Calculated properties

PBEsol gives Hf2Mo2CN3 (space group P3m1) a formation energy of -0.82 eV per atom.
rev-vdW-DF2 gives a sheet of GeSb2Se4 (two layers, parallel, Se over a deeper Se) (remark: doubtful) a work function of 5.80 eV.
GLLB-SC predicts that a sheet of SnSSe (bilayer, 0° twist, Se atop Sn) has a calculated smallest direct gap of 1.872 eV.
GLLB-SC predicts that a sheet of GaSe (2L, θ = 180°, Se atop Ga) has a calculated band gap of 2.49 eV.
HSEsol gives a sheet of CdBr2 (bilayer, 0° twist, Br atop Cd) a calculated smallest direct gap of 4.205 eV.
MS2 gives ordered Hg0.5Mg0.5Se (space group P6_3mc) a formation energy of -0.76 eV per atom.
PBEsol predicts that ordered Sc0.5Ga0.5N (space group P3m1) has a volume of 12.8 Å³ per atom.
r2SCAN predicts that Nb2Mo2W2IrPt (space group P1) ((4,4) superlattice) has a calculated band gap of 0.00 eV.
SevenNet-l3i5+D3(BJ) (machine-learned potential) predicts that RbAgY2F8 (space group P2_1/m) ((2,2) superlattice) has a formation energy of -3.43 eV per atom.
r2SCAN gives ordered Sr0.5Ba0.5HfO3 (space group P4/mmm) a formation energy of -3.74 eV per atom.
r²SCAN+SOC gives a sheet of PbGeSe2Te (bilayer, 180° twist, Se on top of Se) a density of states within about 0.2 eV of the Fermi level of 0.582 states/eV per atom.
PBE+D3(BJ) predicts that TaSnSe2S2 (space group P2/m) ((2,2) superlattice) has a formation energy of -0.66 eV per atom.
PBE0@PBE gives AlN a calculated band gap of 6.18 eV. Experimentally, AlN (P63mc) has a band gap of 6.2 eV (adamantine, 300 K).
PET-OMat-S (machine-learned potential) predicts that TaTiCo4Al2 (space group P4/mmm) ((1,1) superlattice) has a shear modulus (Hill average) of 68.19 GPa, a Young's modulus (Hill average) of 181.2 GPa, an elastic constant C11 of 221.2 GPa, an elastic constant C12 of 143.6 GPa, an elastic constant C13 of 152.0 GPa and an elastic constant C33 of 255.4 GPa.
LDA predicts that LiAuPdO2 (space group Imm2) (remark: doubtful: it includes the strain energy of another functional's geometry) has a formation energy of -0.80 eV per atom.
rev-vdW-DF2 predicts that a sheet of WSeTe (two layers, parallel, Te over a hollow) (remark: doubtful) has an ionization potential of 5.51 eV.
r²SCAN+D3(BJ) gives a sheet of Bi2S3 (2L, θ = 180°, S atop Bi) a lattice constant a of 4.009 Å, a mean distance to the nearest neighbour of 2.773 Å, a height between the outermost atoms of 16.02 Å and a spacing of the two layers' centres of 9.417 Å.
PET-OMat-S (machine-learned potential) gives CeYCu2Zn2P4 (space group Pm) (1 + 1 superlattice) a bulk modulus of 84 GPa.
PET-OMat-S (machine-learned potential) gives NbWMo2C2Si2 (space group P3m1) (1 + 1 superlattice) a shear modulus (Hill average) of 115.3 GPa, a Young's modulus (Hill average) of 297.7 GPa, an elastic constant C11 of 334.7 GPa, an elastic constant C12 of 177.8 GPa, an elastic constant C13 of 170.9 GPa and an elastic constant C33 of 436.4 GPa.
PBE gives ordered Zn0.5Cd0.5S (space group Pmmm) ((3,3) superlattice) a density of states within about 0.4 eV of the Fermi level of 0.094 states/eV per atom.
MACE-MPA-0 (machine-learned potential) predicts that ScInAlGaO6 (space group R3) ((1,1) superlattice) has a volume of 10.8 Å³ per atom.
PBE0 predicts that ordered ZnSe0.5Te0.5 (space group Pmn2_1) has a calculated band gap of 2.58 eV. Measurements on ZnSe0.5Te0.5 (alloy, F-43m) find a band gap of 2.12 eV.
r2SCAN predicts that CuCoNiGe2 (space group Pm) (4 + 4 superlattice) has a formation energy of -0.12 eV per atom.
PBEsol gives Cs2CdPbBr6 (space group P4/mmm) ((1,1) superlattice) a bulk modulus of 24 GPa.
LDA predicts that Al3PAs2 (space group Imm2) has a hole mass (harmonic mean over directions) of 0.266 m_e.
PBEsol predicts that CsAuTe (space group Pmma) has a formation energy of -0.66 eV per atom.
rev-vdW-DF2 predicts that PdBrCl (space group R-3m) ((4,4) superlattice) (remark: doubtful) has a density of states within about 0.4 eV of the Fermi level of 1.435 states/eV per atom.
r2SCAN predicts that NaAgCl2 (space group P4/mmm) ((3,3) superlattice) has a formation energy of -1.36 eV per atom.
PBE+D3(BJ) gives WMoS4 (space group P-6m2) a mean electron effective mass of 0.55 electron masses.
HSE06@PBE predicts that AgTaO3 (space group R-3c) has a calculated band gap of 3.75 eV.
PET-OMat-S (machine-learned potential) gives HfZrNbN3 (space group P3m1) a volume of 11.6 Å³ per atom.
PET-OMat-S (machine-learned potential) predicts that Fe4PdPtNi2 (space group P4/mmm) ((1,1) superlattice) has a volume of 12.6 Å³ per atom.